We ran PBE0-D3(BJ)//ωB97X-D3(BJ) on gaseous In(allyl) (name: (allyl)indium) (remark: not checked against measurements) and found that its vertical detachment energy of the anion is 0.38 eV.
We ran PBEsol + Boltzmann transport on Mo3B2 (P4/mbm) (remark: the same calculation in r2SCAN missed its lab check) and found that its electrical resistivity due to phonon scattering at 673 K, current along a is 45.0 μΩ cm, its ρc(673 K), phonon-limited is 72.7 μΩ cm and its directionally averaged electron-phonon resistivity at 673 K is 51.5 μΩ cm.
When the reaction IrO* → Ir* + O* on Ir(111) precovered with 7.8 O per nm² (surface cell area 1.03 nm²) is calculated with RPBE//rev-vdW-DF2, the transition-state energy relative to the adsorbed reactant is 2.74 eV and the transition-state destabilization relative to the clean surface, both energies referenced to the gas (positive = less stable) is 2.01 eV.
When the reaction AlH3(N(CH3)3)* → AlH3* + N(CH3)3* on Al-terminated RuAl(100) precovered with 14.9 Al per nm² (surface cell area 1.07 nm²) is calculated with optB88-vdW//rev-vdW-DF2 (remark: the same calculation in rev-vdW-DF2 missed its lab check on clean surfaces' barriers; a bond is so stretched that an adsorbate may be little more than its pieces; an adsorbed state may be short-lived; the barrier may be far too high, as the path may not begin at the reactant's lowest pose; the layer is metastable; only an estimate, as no saddle converged), the transition-state energy relative to the adsorbed reactant is 0.59 eV.